With HSE, we obtain for MoPt4 (space group I4/m, #87) (+0.5% isotropic strain within the (001) plane) (remark: without LO-TO splitting) a maximum zone-center phonon frequency (no LO-TO splitting) of 175 cm^-1.

Calculations on Ru3Sb (space group P63/mmc, #194) with r²SCAN (remark: doubtful) yield a ρ_calc of 11.71 g/cm³.

Calculations on MoIr3 (space group P63/mmc) with AM05 yield a heat of formation of -0.35 eV atom⁻¹.

Calculations on Sr6S5 (space group C2/m, #12) with r²SCAN yield an atomic volume of 30.1 A^3/atom.

With DSH, we obtain for Cd3PBrI2 (space group Pm, #6) (uniaxial [010] strain of +1.5%) a calculated Eg of 2.90 eV.

With HSE, we obtain for NbIrGe (space group P-6m2, #187) a bulk modulus B0 of 252 GPa.

Calculations on ZnSbAs2 (space group Cm, #8) with PET-OMAD-S (machine-learned potential) yield a Hill shear modulus of 28.89 GPa, a Hill-averaged Young's modulus of 75.24 GPa, a Voigt-Reuss-Hill Poisson ratio ν_VRH of 0.302, a polycrystalline longitudinal sound velocity of 3.972 km s⁻¹, a polycrystalline shear wave velocity of 2.114 km s⁻¹ and a Debye temperature derived from elastic moduli of 252.3 K.

Calculations on B4AlSb3As2 (space group Imm2, #44) (uniaxial [001] strain of +2.25%) with HSE yield a calculated Eg of 0.00 eV.

With Stillinger-Weber (force field), we obtain for Cd2Zn3S3Se2 (space group Imm2, #44) (+3% isotropic strain within the (010) plane) an atomic volume of 23.8 A^3/atom.

With r²SCAN, we obtain for GeS2 (space group P3121, #152) ((0001)-plane biaxial strain: +1.5%, cell clamped out of plane) a lowest ω_opt(Γ) (< 0 if imaginary) of 50.02 cm^-1.

Calculations on NaLi2ScP2 (space group P-3m1, #164) with HSEsol yield a highest Γ-point phonon frequency of the simulation cell of 502.8 cm^-1.

Calculations on Mg4S5O3 (space group R3, #146) with LMBJ (remark: doubtful) yield a reciprocal of the direction-averaged inverse hole effective mass of 2.337 m₀.